DFT results

When an O atom (neighbours Ga at 1.87 Å (which has 4 O), In at 2.07 Å (5 O), In at 2.13 Å (4 O); 3.26 Å from the defect) at an O vacancy (charge 0; the missing O was bonded to 2 In and 1 Ga; nearest metals In at 1.9 Å, In at 1.9 Å, Ga at 3.0 Å, In at 3.1 Å and Ga at 3.5 Å) in InGaZnO4 (amorphous) is calculated with r²SCAN (remark: such values missed their lab check; a learned potential made the glass), the ¹⁷O C_Q is 4.17 MHz and the η (EFG) is 0.52.